crystal & space group & case & theory & remark & result & experiment \\
\hline
In$_{2}$ZrF$_{6}$ & #164 & - & rVV10 & - & G$_{VRH}$ 8.38 GPa; modulus of elasticity (Hill average) 22.21 GPa; elastic tensor component C$_{11}$ 31.50 GPa; elastic tensor component C$_{12}$ 24.04 GPa & - \\
VIr$_{2}$Zn & #123 & (110) facet, d$_{slab}$ = 3.9 Å & DFT-HSE06 & doubtful: it includes the strain energy of another functional's geometry & surface energy γ 2.6 J m⁻² & - \\
Hf$_{2}$Nb$_{2}$C$_{3}$ & #12 & (001) facet, d$_{slab}$ = 10.7 Å & rev-vdW-DF2 & - & WF 3.8 eV & - \\
ZrSn2S4Se2 & C2/m & - & optB88-vdW & - & theoretical largest gap near E$_{F}$ 0.391 eV; theoretical energy gap between occupied and unoccupied states 0.391 eV & - \\
U$_{2}$N$_{2}$Te & #164 & neutral vacancy on the nitrogen sublattice (V$_\text{N}$), 30-atom supercell & BEEF-vdW & - & DOS within ~0.4 eV of E$_{F}$ 1.649 states/eV per atom; spin polarisation in the vicinity of the Fermi level 87.24 %; total spin magnetic moment of the cell 26.7 μB; highest spin moment of any atom 2.336 μB & - \\
Li$_{2}$MnSiO$_{4}$ & #31 & iron atom occupying a manganese lattice site (Fe$_\text{Mn}$), 1 in every 4 substituted & mTASK & - & total spin magnetic moment of the cell 19.01 μB; highest spin moment of any atom 4.619 μB & - \\
ScZrBi & #139 & niobium atom occupying a zirconium lattice site (Nb$_\text{Zr}$), 1 in every 10 substituted & HSEsol & - & DOS within ~0.4 eV of E$_{F}$ 0.724 states/eV per atom & - \\
NiAu$_{2}$Sb$_{6}$ & #162 & (11$\bar{2}$0) facet, d$_{slab}$ = 10.2 Å & optB88-vdW & - & DOS within ~0.2 eV of E$_{F}$ 0.503 states/eV per atom & - \\
Pt3In2 & P63/mmc & Cd substituting for In (site 2 of 3), 1 in 16 & DFT-HSE06 & - & DOS within ~0.4 eV of E$_{F}$ 0.201 states/eV per atom & - \\
TiNi$_{2}$Al$_{5}$ & #10 & - & DFT-r2SCAN & - & unit-cell edge length a 4.597 Å; b lattice parameter 5.555 Å; lattice parameter c 4.628 Å & - \\
Zr$_{3}$AlC & #63 & sodium atom occupying a zirconium lattice site (Na$_\text{Zr}$) (15-fold site), 1 in every 18 substituted & BEEF-vdW & doubtful: it includes the strain energy of another functional's geometry & substitutional energy 3.2 eV & - \\
TiIr & Cmcm & - & LDA (VWN) & - & DOS within ~0.4 eV of E$_{F}$ 0.815 states/eV per atom & - \\
Al$_{2}$AsSb & #156 & (11$\bar{2}$0) facet, d$_{slab}$ = 4.2 Å & DFT (LDA) & - & ionization energy 5.6 eV & - \\
Ti$_{3}$GaCN & #164 & neutral vacancy on the titanium sublattice (V$_\text{Ti}$) (next to 3 N), 48-atom supercell & DFT-HSE06 & - & DOS within ~0.4 eV of E$_{F}$ 0.275 states/eV per atom & - \\
LaLuTa2O8 & P2 & Sn substituting for Ta (site 2 of 2), 1 in 4 & PBE0 & - & theoretical largest gap near E$_{F}$ 4.540 eV; theoretical energy gap between occupied and unoccupied states 0.987 eV; total spin magnetic moment of the cell 1 μB; highest spin moment of any atom 0.363 μB & - \\
YMn3Ga4O12 & #204 & - & r2SCAN+rVV10 & not the ground state & theoretical VBM–CBM gap 2.9 eV & - \\
tetragonal Cu$_{2}$CdGeSe$_{4}$ & - & rhenium atom occupying a copper lattice site (Re$_\text{Cu}$), 1 in every 8 substituted & MS1 & - & theoretical energy gap between occupied and unoccupied states 0.000 eV & - \\
TaWN & #157 & neutral vacancy on the nitrogen sublattice (V$_\text{N}$) (site 2 of 2), vs. pure elements, 27 atoms/cell & DFT-PBEsol & - & formation enthalpy 2.3 eV & - \\
CuSbS & #62 & (010) facet, d$_{slab}$ = 4.0 Å & SOGGA & doubtful: it includes the strain energy of another functional's geometry & surface energy γ 0.4 J m⁻² & - \\
MoAl12 & Im-3 & neutral Al-on-Mo antisite, 52-atom cell, Mo-rich & DFT-HSE06 & doubtful: it includes the strain energy of another functional's geometry & formation enthalpy 2.6 eV & - \\
Zr$_{4}$InGeN$_{2}$ & #187 & neutral vacancy on the indium sublattice (V$_\text{In}$), vs. pure elements, 32 atoms/cell & DFT-HSE06 & doubtful: it includes the strain energy of another functional's geometry & formation enthalpy 2.7 eV & - \\
Cs$_{2}$TcF$_{6}$ & #164 & (11$\bar{2}$0) facet, d$_{slab}$ = 12.4 Å & PET-OMAD-S (machine-learned potential) & - & surface energy γ 0.3 J m⁻² & - \\
SnSi15 & P3m1 & neutral Si vacancy (site 5 of 15), 64-atom cell & DFT-PBEsol & - & DOS within ~0.4 eV of E$_{F}$ 0.107 states/eV per atom & - \\
LaHfNbN3 & P21/m & - & DFT-HSE06 & - & theoretical VBM–CBM gap 0.0 eV & - \\
sanguite (KCuCl3) & P21/c & (010) surface, 13.7 Å film & PBEsol+D3(BJ) & not the ground state; doubtful & ionization energy 5.2 eV & - \\
Hg$_{2}$SeTe & #115 & (100) facet, d$_{slab}$ = 15.7 Å & Stillinger-Weber (force field) & - & surface energy γ 0.5 J m⁻² & - \\
alpha-Al2O3 & R-3c & Pt substituting for Al, 1 in 16 & DD-RSH-CAM & doubtful & theoretical largest gap near E$_{F}$ 4.047 eV & undoped Al2O3 (α, R-3c): band gap = 8.8 eV (300 K) \\
gamma-Nb$_{4}$N$_{3}$ & - & fluorine atom occupying a nitrogen lattice site (F$_\text{N}$) (site 1 of 2), 1 in every 15 substituted & DFT-r2SCAN & - & DOS within ~0.4 eV of E$_{F}$ 0.391 states/eV per atom & - \\
Sc2Te3 & R-3c & (10-11) surface, 8.9 Å film & SCAN+rVV10 & doubtful: it includes the strain energy of another functional's geometry & surface energy γ 0.8 J m⁻² & - \\
SrAgCrTe$_{3}$ & #11 & (010) facet, d$_{slab}$ = 8.4 Å & DFT (LDA) & - & highest spin moment of any atom 3.214 μB & - \\
SrCa$_{4}$Mg & - & film, in (110) orientation,, ~8 Å thick, indexed on the ordered crystal's axes, outermost Ca replaced by Ba & rMS-RPBEl & - & WF 2.3 eV & - \\
LaZn$_{5}$Ga$_{2}$ & #71 & tin atom occupying a gallium lattice site (Sn$_\text{Ga}$), 1 in every 8 substituted & PET-OMAD-S (machine-learned potential) & - & substitutional energy 0.4 eV & - \\